Compound & Space group & System & Theory & Remark & Result \\
\hline
orthorhombic SrNi4Si & No. 51 & - & DFT (r2SCAN) & - & net magnetic moment μ 0.00 Bohr magnetons per atom \\
Co3ZnGa3 & P21/m & - & DFT (r2SCAN) & - & ρ_calc 8.34 g/cm³; energy relative to the most stable decomposition products 14 meV per atom; atomisation energy per atom 3.61 eV atom⁻¹; electronic DOS g(EF) 0.26 per eV per atom \\
tetragonal Pd3Hg4 & No. 123 & - & r2SCAN+rVV10 & - & net magnetic moment μ 0.00 Bohr magnetons per atom \\
monoclinic Sc2S5 & No. 5 & - & r2SCAN+rVV10 & - & ρ_calc 2.53 g/cm³; energy relative to the most stable decomposition products 47 meV per atom; atomisation energy per atom 4.94 eV atom⁻¹ \\
monoclinic HfTi2N4 & No. 15 & - & DFT (r2SCAN) & - & E_form -1.68 eV atom⁻¹ \\
Ca3Mn2Si4O14 & C2/c & - & r2SCAN+U & the magnetic order is undecided & net magnetic moment μ 0.35 Bohr magnetons per atom \\
monoclinic HgGe2Bi2 & No. 6 & - & r2SCAN+rVV10 & - & E_form 0.04 eV atom⁻¹ \\
monoclinic Ga4VO8 & No. 12 & - & hybrid DFT (HSE06) & - & cell volume per atom 11.0 Å³ per atom \\
cubic Mn2Si & No. 216 & - & DFT (r2SCAN) & - & net magnetic moment μ 0.06 Bohr magnetons per atom \\
CaMgMo2N4 & P63/mmc & - & DFT (r2SCAN) & - & ρ_calc 6.24 g/cm³; energy relative to the most stable decomposition products 21 meV per atom; atomisation energy per atom 5.33 eV atom⁻¹ \\
FePdSb4 & P21/c & double counting: fixed, bands: r2scan, kelvin: 600 & r2SCAN+DMFT at 600 K with a fixed double counting & - & percentage of magnetic-ion-derived states at the poorer edge of the DMFT gap Eg, reported as 0 if Eg is zero or set by a wide band 0.00 % \\
tetragonal DyFe4Al8 & No. 139 & - & DFT (r2SCAN) & - & E_form -0.38 eV atom⁻¹ \\
triclinic Ag2Zn3SiAs4 & No. 2 & - & r2SCAN+rVV10 & - & net magnetic moment μ 0.00 Bohr magnetons per atom \\
tetragonal Mn2PdZn3 & No. 123 & - & DFT (r2SCAN) & - & cell volume per atom 14.1 Å³ per atom \\
In2CrO3 & Cm & - & r2SCAN+U & the magnetic order is undecided & net magnetic moment μ 0.50 Bohr magnetons per atom \\
orthorhombic CaCuNiTe3 & No. 40 & - & DFT (r2SCAN) & - & net magnetic moment μ 0.00 Bohr magnetons per atom \\
tetragonal Zr2TaNb2Mn6Fe2Al2 & No. 82 & - & DFT (r2SCAN) & - & cell volume per atom 15.2 Å³ per atom \\
orthorhombic InMoO4(O2) & No. 44 & - & r2SCAN+rVV10 & - & cell volume per atom 14.0 Å³ per atom \\
monoclinic Hg3(BH4)2Te2 & No. 5 & - & HSE06 with spin-orbit coupling & - & difference between the direct and fundamental band gaps (HSE06+SOC) 0.00 eV; HSE06 energy gap without minus with spin-orbit interaction 0.16 eV \\
monoclinic CuNiO2 & No. 12 & - & HSE06 fit to orders, Monte Carlo & classical, and 518 K with the quantum factor & Néel point from a fit to magnetic orders with the HSE06 hybrid functional 209 K \\
monoclinic BiRuO3 & No. 9 & - & DFT (r2SCAN) & - & E_form -1.05 eV atom⁻¹ \\
hexagonal Y4Sc4Rh9B10 & No. 191 & spin polarisation off & DFT (r2SCAN) & - & ρ_calc 7.16 g/cm³; atomisation energy per atom 6.12 eV atom⁻¹; electronic DOS g(EF) 0.34 per eV per atom \\
monoclinic Ag2ZnRuO4 & No. 12 & - & DFT (r2SCAN) & - & ρ_calc 7.47 g/cm³; energy relative to the most stable decomposition products 31 meV per atom; atomisation energy per atom 3.99 eV atom⁻¹ \\
rhombohedral CoNiSi4 & No. 166 & - & DFT (r2SCAN) & - & bulk modulus K 188 GPa \\